Within GAM, CrP2Se6 (R3) (biaxially strained by +3% in the (0001) plane) is found to have a net moment of 0.22 μB/atom.
Within PET-MAD-S 1.6 (machine-learned potential), SrB2S4 (R-3) is found to have a bulk modulus of 29 GPa.
CaPbMo2O8 (I-4) was studied in BEEF-vdW, where its mean electron mass equals 2.21 m_e.
ordered W0.5Mo0.5N (P-6m2) (fixed NbMoN2 cell) was studied in DFT-PBEsol, where its density of states within about 0.2 eV of the Fermi level equals 0.529 states/eV per atom, its mean Fermi velocity equals 6.133 10⁵ m/s, its shear modulus (Hill average) equals 153.6 GPa, its Young's modulus (Hill average) equals 400.9 GPa, its elastic constant C44 equals 100.7 GPa and its Poisson's ratio (Hill average) equals 0.305.